Calculations on Nb6Mg4O19 (#197) with r2SCAN+rVV10 yield a magnetic moment of 0.00 μ_B/atom.